Calculated properties

vdW-DF gives a ruthenium atom occupying an indium lattice site in thortveitite-type In2Si2O7 (on 1 of 6 sublattice sites) a total magnetic moment per cell of 1 μB and a highest spin magnetic moment among all atomic sites of 0.789 μB.
BEEF-vdW gives a vanadium atom occupying a chromium lattice site in MgCrPd6 (Pmmm) (on 1 of 4 sublattice sites) (remark: doubtful) a total magnetic moment per cell of 1.953 μB.
PBEsol predicts that a germanium atom occupying a gallium lattice site in GaAl5As6 (P-4m2) (on 1 of 4 sublattice sites) (remark: doubtful) has a total magnetic moment per cell of 0.182 μB and a highest spin magnetic moment among all atomic sites of 0.026 μB.
r²SCAN predicts that a magnesium atom occupying a lithium lattice site in LiLuNiGe (F-43m) (on 1 of 8 sublattice sites) (remark: doubtful) has a total magnetic moment per cell of 0.466 μB and a highest spin magnetic moment among all atomic sites of 0.043 μB.
PBEsol gives a neutral zinc vacancy defect in Ca3ZnO4 (Cmmm) (32-atom supercell) (remark: doubtful: the moment doesn't fit the electron count, so bands are partly filled on this k-mesh) a total magnetic moment per cell of 1.836 μB and a highest spin magnetic moment among all atomic sites of 0.231 μB.
r²SCAN gives a neutral gallium vacancy defect (site 4 of 6) in InGa6Sb7 (Cm) (42-atom supercell) (remark: doubtful: the moment doesn't fit the electron count, so bands are partly filled on this k-mesh) a total magnetic moment per cell of 0.900 μB and a highest spin magnetic moment among all atomic sites of 0.150 μB.
PBEsol gives a strontium atom occupying a rubidium lattice site in RbK2IrH6 (Fm-3m) (on 1 of 4 sublattice sites) (remark: doubtful) a total magnetic moment per cell of 0.407 μB and a highest spin magnetic moment among all atomic sites of 0.039 μB.
r²SCAN gives a neutral Ni interstitial in NiSe2V2O10 (P-1) (30-atom cell) a total magnetic moment per cell of 6 μB and a highest spin magnetic moment among all atomic sites of 1.662 μB.
DD-r²SCANH predicts that a silver atom occupying a magnesium lattice site (site 1 of 2) in ordered Mg0.5Cd0.5Te (R3m) (on 1 of 8 sublattice sites) (remark: doubtful) has a total magnetic moment per cell of 0.000 μB and a highest spin magnetic moment among all atomic sites of 0.000 μB.
r²SCAN+rVV10 predicts that a neutral Fe vacancy in LiMgFeO3 (C2) (36-atom cell) has a total magnetic moment per cell of 2 μB and a highest spin magnetic moment among all atomic sites of 3.943 μB.
BEEF-vdW predicts that a gallium atom occupying a germanium lattice site (site 2 of 2) in ordered Sn0.25Ge0.5Si0.25Se2 (P2) (on 1 of 8 sublattice sites) (remark: doubtful: the moment doesn't fit the electron count, so bands are partly filled on this k-mesh) has a total magnetic moment per cell of 0.758 μB and a highest spin magnetic moment among all atomic sites of 0.083 μB.
rVV10 predicts that Zr substituting for In (4-fold site) in In3AlSe6 (Cm) (1 in 12) (remark: doubtful) has a total magnetic moment per cell of 0.287 μB and a highest spin magnetic moment among all atomic sites of 0.040 μB.
r²SCAN gives a copper atom occupying a gallium lattice site in GaP (on 1 of 27 sublattice sites) (remark: doubtful: the moment doesn't fit the electron count, so bands are partly filled on this k-mesh) a total magnetic moment per cell of 1.25 μB and a highest spin magnetic moment among all atomic sites of 0.234 μB.
rVV10 gives a nickel atom occupying an arsenic lattice site in AsOF (Cc) (on 1 of 12 sublattice sites) a total magnetic moment per cell of 3 μB and a highest spin magnetic moment among all atomic sites of 1.849 μB.
WC gives a neutral Mn-on-Sb antisite in MnSb2O6 (P-31m) (27-atom cell) a total magnetic moment per cell of 17 μB and a highest spin magnetic moment among all atomic sites of 4.378 μB.
vdW-DF2 gives a gold atom occupying a boron lattice site (site 1 of 2) in BN (P-6m2) (12.5% Au doping) (remark: doubtful) a total magnetic moment per cell of 0.389 μB and a highest spin magnetic moment among all atomic sites of 0.091 μB.
rev-vdW-DF2 predicts that Bi substituting for Se in CsPSSe2 (Immm) (1 in 16) has a total magnetic moment per cell of 0.999 μB and a highest spin magnetic moment among all atomic sites of 0.352 μB.
TASK predicts that Re substituting for Ge (site 1 of 2) in Ge (P43212) (1 in 48) has a total magnetic moment per cell of 1 μB and a highest spin magnetic moment among all atomic sites of 0.997 μB.
r²SCAN predicts that a tungsten atom occupying a copper lattice site in CuBC4N4 (P-43m) (on 1 of 4 sublattice sites) has a total magnetic moment per cell of 1 μB and a highest spin magnetic moment among all atomic sites of 0.141 μB.
r²SCAN predicts that a neutral zinc vacancy defect (site 1 of 5) in ordered Mg0.375Zn0.625S0.875Se0.125 (P3m1) (48-atom supercell) (remark: doubtful: the moment doesn't fit the electron count, so bands are partly filled on this k-mesh) has a total magnetic moment per cell of 1.897 μB and a highest spin magnetic moment among all atomic sites of 0.291 μB.
rVV10 gives a tin atom occupying a bismuth lattice site in SrBi2S4 (R-3m) (on 1 of 8 sublattice sites) a total magnetic moment per cell of 1 μB and a highest spin magnetic moment among all atomic sites of 0.177 μB.
SOGGA11 predicts that Mn substituting for Ag in chalcopyrite AgGaS2 (I-42d) (1 in 8) (remark: doubtful: the moment doesn't fit the electron count, so bands are partly filled on this k-mesh) has a total magnetic moment per cell of 4.248 μB and a highest spin magnetic moment among all atomic sites of 3.901 μB.
LDA predicts that a sodium atom occupying a gadolinium lattice site in hexagonal Gd2O3 (25% Na doping) has a total magnetic moment per cell of 19 μB and a highest spin magnetic moment among all atomic sites of 6.825 μB.
mBEEF gives a niobium atom occupying a germanium lattice site in ZnGeO3 ilmenite (on 1 of 8 sublattice sites) a total magnetic moment per cell of 0.926 μB and a highest spin magnetic moment among all atomic sites of 0.696 μB.
r²SCAN+rVV10 gives a mercury atom occupying a copper lattice site in beta-CuCNS (P63mc) (on 1 of 8 sublattice sites) (remark: doubtful) a total magnetic moment per cell of 0.125 μB and a highest spin magnetic moment among all atomic sites of 0.027 μB.
vdW-DF2 gives Pb substituting for Sb in Nb3Sb2Te5 (I-43m) (1 in 8) a total magnetic moment per cell of 0.998 μB and a highest spin magnetic moment among all atomic sites of 0.167 μB.
PBEsol predicts that a neutral fluorine vacancy defect (next to 1 Li) in Li2CaHfF8 (I-4) (24-atom supercell) has a total magnetic moment per cell of 1 μB and a highest spin magnetic moment among all atomic sites of 0.138 μB.
PBEsol predicts that a nitrogen atom occupying a sulfur lattice site in KGdS2 (R-3m) (12.5% N doping) has a total magnetic moment per cell of 27 μB and a highest spin magnetic moment among all atomic sites of 6.921 μB.
PBEsol+D3(BJ) predicts that a neutral iodine vacancy defect in LiIO3 (P3) (30-atom supercell) has a total magnetic moment per cell of 1 μB and a highest spin magnetic moment among all atomic sites of 0.061 μB.
r²SCAN predicts that a neutral fluorine vacancy defect in KBrF4 (I4/mcm) (24-atom supercell) has a total magnetic moment per cell of 1 μB and a highest spin magnetic moment among all atomic sites of 0.357 μB.
PBEsol gives a calcium atom occupying a barium lattice site in Ba3MnN3 (P63/m) (on 1 of 12 sublattice sites) (remark: doubtful) a total magnetic moment per cell of 3.732 μB.
r²SCAN+D3(BJ)-ATM predicts that an arsenic atom occupying an oxygen lattice site in scheelite-type HfGeO4 (on 1 of 16 sublattice sites) has a total magnetic moment per cell of 1 μB and a highest spin magnetic moment among all atomic sites of 0.193 μB.